First-principles data

Zn₈Se₃Te₅ (#8)
functional: DFT-LDA
remark: doubtful: it includes the strain energy of another functional's geometry
enthalpy of formation: -0.5 eV atom⁻¹

MgCd2Hg2Se5 (I-4m2)
functional: MACE-MPA-0 (machine-learned potential)
average volume per atom: 30 Å³ per atom

In₃P₂As (#9), (010) slab, 12.6 Å film
functional: DFT-LDA
electron affinity: 4.4 eV

ZnCN₂ (#5), Ca(Zn) defect, 1 in 8
functional: DFT (PBEsol)
substitutional energy: -2.6 eV

La₂HfO₅ (#15), Hfᵢ⁰ defect, 48-atom cell, from the pure elements
functional: r²SCAN+D3(BJ)
E_f: 4.1 eV

spinel MgV₂O₄
functional: PBEsol+DMFT
remark: not the ground state
largest local d moment surviving at long times in the paramagnet: 1.921 μ_B
max. instantaneous d moment: 2.137 μ_B

Y₂Cu₂O₅ (#12), (100) slab, 11.5 Å film
functional: r²SCAN+D3(BJ)
electron work function: 4.9 eV

Rb3As2 (C2/c), (110) surface, 12.6 Å film
functional: DFT (r2SCAN)
surface energy σ: 0.2 J/m2

NaPoSe₂ (#141)
functional: DFT (PBEsol)
enthalpy of formation: -0.5 eV atom⁻¹

V₂Cr₃MoMn₆ (#107)
functional: SevenNet-l3i5 (machine-learned potential)
Voigt–Reuss–Hill shear modulus: 79.86 GPa
VRH-averaged elastic modulus E: 219.0 GPa
highest Γ-point phonon frequency of the simulation cell: 323.4 cm^-1
energy relative to the composition-weighted average of VCr₂Mn₃ and VMo₂Mn₃ in their P4/mmm forms: -40.98 meV per atom
Poisson's ratio (Voigt–Reuss–Hill average): 0.371
longitudinal wave velocity of the polycrystalline aggregate: 7.008 km s⁻¹

Cs2AgCoI2Cl4 (C2/m)
functional: DFT (r2SCAN)
energy relative to the composition-weighted average of Cs₂AgCoCl₆ and Cs₂AgCoI₆ in their P3̄m1 forms: 1.982 meV per atom

TaWMo2S8 (Pm)
functional: r²SCAN+rVV10
DOS near EF (about ±0.4 eV): 0.227 states/eV per atom

BSi₂P (#122)
functional: r²SCAN+D3(BJ)
calculated largest energy gap near the Fermi level: 0.527 eV
calculated E_LUMO − E_HOMO: 0.527 eV

Pd₆Au₅Al (#71), (001) slab, 12.4 Å film
functional: hybrid DFT (HSE06)
electron work function: 5.2 eV

Cu₂GeSeTe₂ (#44), (100) slab, 8.5 Å film
functional: DFT (PBEsol)
electron work function: 5.1 eV

CdHg₂SeTe₂ (#44), (100) slab, 9.0 Å film
functional: DFT-LDA
calculated min. direct gap: 0.678 eV